According to ωB97M-V//ωB97X-D3(BJ), the gas-phase dissociative ionization e⁻ + NbMe → Nb + CH3⁺ + 2 e⁻ (remark: not checked against measurements) has a thermochemical reaction threshold ΔE(0 K) of 12.26 eV.

According to ωB97M-V//ωB97X-D3(BJ), ion-pair production in the gas phase (e + CH<sub>2</sub>NH<sub>2</sub> → NH<sub>2</sub>CH⁺ + H⁻ + e) (parent molecule: aminomethyl radical) (remark: not checked against measurements) has a thermochemical reaction threshold ΔE(0 K) of 10.54 eV.

At the PBE0-D3(BJ)//ωB97X-D3(BJ) level, the gas-phase ion-pair formation e⁻ + SiCl2(OMe) → SiCl(OMe)⁺ + Cl⁻ + e⁻ (remark: not checked against measurements) shows a thermochemical reaction threshold ΔE(0 K) of 8.31 eV.

According to r2SCAN-D4//ωB97X-D3(BJ), the gas-phase dissociative ionization e⁻ + MnMe(CO)4 → MnMe(CO)3⁺ + CO + 2 e⁻ (remark: not checked against measurements; a ground state's spin is unsure) has a thermochemical reaction threshold ΔE(0 K) of 9.54 eV.

According to ωB97M-V//ωB97X-D3(BJ), the gas-phase electron-impact dissociative ionization e + IrH<sub>2</sub>F → IrH<sub>2</sub>⁺ + F + 2e (remark: not checked against measurements) has a thermochemical reaction threshold ΔE(0 K) of 12.80 eV.

According to PBE0-D3(BJ)//ωB97X-D3(BJ), ion-pair production in the gas phase (e + RuH<sub>2</sub>(CO) → RuH(CO)⁺ + H⁻ + e) (remark: not checked against measurements) has a thermochemical reaction threshold ΔE(0 K) of 10.22 eV.

At the ωB97M-V//ωB97X-D3(BJ) level, the Cl-loss channel forming Ta(GeH<sub>3</sub>)Cl<sub>3</sub>⁻ in DEA to gaseous Ta(GeH<sub>3</sub>)Cl<sub>4</sub> (remark: not checked against measurements) shows a thermochemical reaction threshold ΔE(0 K) of 1.65 eV.

At the PBE0-D3(BJ)//ωB97X-D3(BJ) level, the dissociation of an isolated SiFI3 molecule into SiI3 and F⁻ upon capture of a free electron (remark: not checked against measurements) shows a thermochemical reaction threshold ΔE(0 K) of 2.65 eV.